Computed values

LiIn4As3 (R-3m) by r2SCAN+rVV10 → shear elastic modulus 18 GPa, E-modulus 47 GPa
Zr2Mn2YLi3N6 (Pc) by r2SCAN → shear elastic modulus 71 GPa, E-modulus 183 GPa